{"compound": "GaN", "system": "Zn_Ga-Al_Ga complex", "method": "r2SCAN", "lowest energy found at a separation of 4.5 Å relative to the nearest-neighbor pair (charge state -1) [eV]": 0.02}
{"compound": "monoclinic HfO2", "space_group": "P21/c", "system": "Ca on Hf's site next to a vacancy of O", "method": "r2SCAN", "lowest energy found at a separation of 3.57 Å relative to the nearest-neighbor pair (charge state 0) [eV]": 0.76, "lowest energy found at a separation of 3.73 Å relative to the nearest-neighbor pair (charge state 0) [eV]": 1.02, "lowest energy found at a separation of 3.92 Å relative to the nearest-neighbor pair (charge state 0) [eV]": 0.87, "lowest energy found at a separation of 4.28 Å relative to the nearest-neighbor pair (charge state 0) [eV]": 0.98, "lowest energy found at a separation of 4.52 Å relative to the nearest-neighbor pair (charge state 0) [eV]": 0.92, "lowest energy found at a separation of 4.77 Å relative to the nearest-neighbor pair (charge state 0) [eV]": 0.86}